pristine Cu(111), tetrakis(ethylmethylamido)hafnium adsorbed on a full inhibitor layer of butylphosphonic acid (bound by BuPO3H2 → PC4H10O3* + ½ H2; 5.4 per nm²), 1.48 nm² cell
functional: rev-vdW-DF2//r²SCAN+rVV10
remark: not checked against measurements
molecular adsorption energy (negative if bound): -0.52 eV

bare C54-TiSi2(001), reaction H2 → H* + H*, 1.57 nm² cell
functional: optB88-vdW//r²SCAN+rVV10
remark: r2SCAN+rVV10 missed its lab check on barriers; the slab has a lower form
activation barrier (from the adsorbed state): 0.44 eV
transition-state energy (relative to the separated reactants): 0.07 eV

α-cristobalite SiO2(101) with OSiMe3 and OH coverages of 2.4 and 2.4 nm⁻², C atom (bonded to 3 H and Ga; one of 3 alike) of intact adsorbed GaMe3, coverage 0.61 per nm²
functional: r²SCAN ΔSCF on r²SCAN+rVV10 geometries
remark: its lab check passed, but had no case like this; one of several forms of this termination
core-level C 1s binding energy (from the vacuum level of the adsorbate-free surface, calibrated to one measured line): 288.08 eV

Aurivillius-phase SrBi2Ta2O9 [Cmc21], Sb on Sr's site
functional: r²SCAN with HSE06 band edges
remark: a further charge may be stable
highest stable charge: 3 e
lowest stable charge: 1 e

gas-phase ion-pair formation e⁻ + MoMeF3 → MoMeF2⁺ + F⁻ + e⁻
functional: B2GP-PLYP-D3(BJ)//ωB97X-D3(BJ)
remark: not checked against measurements
thermochemical threshold energy at 0 K: 10.16 eV

a-InGaO (In:Ga = 1:2), Ga atom (bonded to 5 O; to 4 O without the defect; 3.82 Å from the defect) at interstitial H (charge -1; as a hydroxyl; nearest metals Ga at 2.4 Å, In at 2.5 Å, In at 2.8 Å, Ga at 2.9 Å and Ga at 3.0 Å)
functional: DFT-r2SCAN
remark: not checked against measurements; a learned potential made the glass; it may ionize in a larger cell; metals trap two of the electrons, and in HSE06 such forms are almost never as stable as charge +1; without the cell's charged background, about 0.2 eV higher per unit of positive charge; with the core hole its sign may differ
initial-state Ga 1s binding-energy shift (relative to its element's mean in the defect-free film): -0.05 eV
initial-state Ga 1s binding-energy shift (relative to the same atom without the defect): 0.01 eV

Ta [Im-3m], isolated 1.4 nm thick (110) slab, 6 atomic layers, 300 K, current along [001]
functional: PBEsol on rescaled r²SCAN geometries
remark: not checked against measurements
ballistic conductance per width: 30.0 G₀/nm
ballistic conductance per cross-sectional area: 1.67 ×10¹⁵ S/m²
ratio to the bulk's ballistic conductance per area: 0.904
ratio to the bulk's conductivity (at the same constant relaxation time): 0.814

the reaction NH* + O* → OH* + N* on Si-terminated CoSi2(111) precovered with 5.4 SiCl per nm², 1.12 nm² cell
functional: RPBE//rev-vdW-DF2
remark: the products may have a lower form, or attract; only an estimate, as no saddle converged; the top lies below the separated reactants or products
reverse activation barrier from the separately adsorbed products: -0.17 eV

pristine Ru(0001), reaction Ru(dmbd)(CO)3 → Ru(dmbd)(CO)2* + CO* (Ru(dmbd)(CO)3 = tricarbonyl(2,3-dimethylbutadiene)ruthenium) at a full inhibitor layer of pyridine (bound by pyridine → pyridine*; 2.5 per nm²), 1.57 nm² cell
functional: rev-vdW-DF2//r²SCAN+rVV10
remark: not checked against measurements; other bonds change too; the inhibitors move aside, over an unknown barrier
reaction energy (from the separated reactants to the adsorbed products): -2.41 eV

[Bi(C3H4N2)(H2O)7]³⁺ complex in water, dodecahedral, singlet, ligand bound by 1 ring N, protonated at ring N; ligand, in any protonation state: imidazole
functional: B3LYP-D4/C-PCM with no outer waters
highest harmonic wavenumber: 3831 cm-1

interstitial H in amorphous InGaZnO4
functional: HSE06 (relaxed in HSE06) + transition-state theory with r²SCAN prefactors
remark: a learned potential made the glass; the activation energy is too high, to judge by measurements
standard deviation over samples of the activation energy of the defect's diffusivity (charge +1, 100 to 400 °C): 0.15 eV

diamond (C), O(C), in its lowest form at each charge
functional: DFT-HSE06
remark: the spin is unsure
transition level above the valence band top at a hydrostatic volume change of -1.5% (+1/0): 2.186 eV
transition level above the valence band top at a hydrostatic volume change of +1.5% (+1/0): 2.050 eV
transition level above the valence band top at -2% biaxial strain in the (001) plane in the most favourable orientation (+1/0): 1.894 eV
transition level above the valence band top at +2% biaxial strain in the (001) plane in the most favourable orientation (+1/0): 1.588 eV
transition level above the valence band top at -1% strain under uniaxial stress along [110] in the most favourable orientation (+1/0): 2.020 eV
transition level above the valence band top at +1% strain under uniaxial stress along [110] in the most favourable orientation (+1/0): 2.041 eV

LaCl3 (10-10) surface, reaction La* + 3 Cl* + 2 iPrOH(g) → La vacancy + LaCl(OiPr)2(g) + 2 HCl(g) at a top La atom (originally bonded to 8 Cl), 1.96 nm² cell
functional: RPBE//r²SCAN+rVV10
remark: r2SCAN+rVV10 missed its lab check on which materials etch
overall reaction energy per atom removed: 3.25 eV

the gas-phase reaction Mo(O)HCl2 → MoOCl + HCl
functional: ωB97M-V//PBE0-D3(BJ)
remark: not checked against measurements
reaction enthalpy at 298 K: 240.0 kJ/mol
Gibbs energy of reaction at 298 K and 1 bar: 197 kJ/mol
Gibbs energy of reaction at 500 K and 1 bar: 167 kJ/mol
Gibbs energy of reaction at 700 K and 1 bar: 138 kJ/mol

interstitial H at the Σ3 (112)[1-10] symmetric tilt grain boundary in IrAl with the CsCl structure, one solute atom per 0.88 nm²
functional: RPBE
remark: not checked against measurements
segregation energy from an interstitial site in bulk IrAl (negative if bound) (most stable site): -0.93 eV

Cl-transfer step from adsorbed Al(CH3)Cl to the Mo(111) surface, Al(CH3)Cl* → Al(CH3)* + Cl*
functional: r²SCAN+rVV10//rev-vdW-DF2
remark: the same calculation in rev-vdW-DF2 missed its lab check
activation barrier from the adsorbed reactant: 0.24 eV